Calculated properties

According to r2SCAN+rVV10 with HSE06 band edges, a film of orthorhombic TiGe2 (111) on rhombohedral CaUO4 (01-12) (remark: this method failed a lab check: a barrier's change between two metals on one substrate) has an electron barrier of 0.555 eV and a hole barrier of 3.03 eV. According to r2SCAN+rVV10, a fcc Au (111)/hexagonal CuI (0001)A stack has a shortest distance across of 2.61 Å and an interface dipole of 0.273 eV. According to r2SCAN+rVV10 with HSE06 band edges, the monoclinic As2Te3 (100)/hexagonal YCuO2 (10-10) heterointerface has a valence offset (film less substrate) of 0.904 eV and a conduction offset (film less substrate) of -2.36 eV. According to HSE06 with r2SCAN's spin-orbit shift, a WTeSe/HfS2 heterobilayer has a calculated lower sheet's gap of 2.01 eV and a calculated upper sheet's gap of 1.49 eV. At the r2SCAN+rVV10 level, a tetragonal Zr2Si (101)/fcc Pb (100) stack shows a work of separation of 2.06 J/m², a shortest distance across of 2.77 Å and a contact potential of -0.479 eV. According to r2SCAN+rVV10, a stannite Ag2ZnSnS4 (110)/wurtz-stannite Cu2CdSiS4 (010) stack has a work of separation of 0.467 J/m², a shortest distance across of 2.27 Å and an interface dipole of 0.253 eV. According to r2SCAN+rVV10 with HSE06 band edges, the monoclinic Ba2Bi2O5 (100)/wurtz-stannite Cu2CdSiS4 (010) heterointerface has a valence offset (film less substrate) of -0.560 eV and a conduction offset (film less substrate) of -0.189 eV. According to r2SCAN+rVV10, a cubic HfN (100)/tetragonal Ta3B2 (100) stack has a work of separation of 4.05 J/m², a shortest distance across of 2.21 Å and a contact potential of -2.06 eV. According to r2SCAN+rVV10, a cubic TaN (100)/monoclinic Cu2GeSe3 (010) stack has a shortest distance across of 2.64 Å and an interface dipole of -1.87 eV. At the r2SCAN+rVV10 with HSE06 band edges level, the orthorhombic GeSe (100)/rock-salt NaI (100) heterointerface shows a valence offset (film less substrate) of 1.32 eV and a conduction offset (film less substrate) of -1.81 eV. According to r2SCAN meta-GGA, rhombohedral C2HfTi [#166] has a formation energy of -1.0 eV/atom. At the r2SCAN+rVV10 with HSE06 band edges level, a film of L10 MnPt (110) on pyrochlore La2Zr2O7 (110) (remark: this method failed a lab check: a barrier's change between two metals on one substrate) shows an electron barrier of 1.96 eV and a hole barrier of 3.59 eV. According to r2SCAN+rVV10, a film of Ir (001) on fluorite-structured ThO2 (110) (remark: this method failed a lab check: a work of adhesion's change between two substrates) has a work of separation of 1.66 J/m², a work of adhesion (at most twice the metal's surface energy) of 1.66 J/m² and a contact angle of 122 degrees. According to r2SCAN+rVV10, a hexagonal MoTe2 (0001)/tetragonal Ba2PbO4 (001) stack has a work of separation of 0.408 J/m², a shortest distance across of 3.52 Å and an interface dipole of 0.754 eV. According to HSE06 with r2SCAN's spin-orbit shift, a MgAl2S4/ZrS3 heterobilayer has a calculated lower sheet's gap of 2.01 eV and a calculated upper sheet's gap of 3.02 eV. At the r2SCAN+rVV10 level, the (0 0 1) face of tetragonal AlGaP2 [#115] shows a surface energy of 1.4 J/m2.